Computed values

| Compound | System | Method | Remark | Overall reaction energy, normalized per atom removed [eV] |
|---|---|---|---|---|
| fluorinated α-Al<sub>2</sub>O<sub>3</sub>(0001), θ(F) = 10.2 nm⁻² | reaction Al* + 3 F* + 2 CH4(g) → Al vacancy + AlF(CH3)2(g) + 2 HF(g) at a top Al atom (originally bonded to 3 F and 3 O), with surface reconstruction, 1.37 nm² surface cell | ωB97M-V//r2SCAN+rVV10 | r2SCAN+rVV10 missed its lab check on which materials etch; the starting site has a lower form; the surface has many rebuilt forms, and lower ones may exist | 8.25 |
| surface-fluorinated bixbyite In<sub>2</sub>O<sub>3</sub>(111) (F coverage: 3.4 atoms/nm²) | reaction In* + 3 F* + 2 Zn(C2H5)2(g) → In vacancy + InF(C2H5)2(g) + 2 ZnF(C2H5)(g) at a top In atom (originally bonded to 3 O and 3 F), periodic surface cell, 1.78 nm² in area | ωB97M-V//r2SCAN+rVV10 | r2SCAN+rVV10 missed its lab check on which materials etch | 5.49 |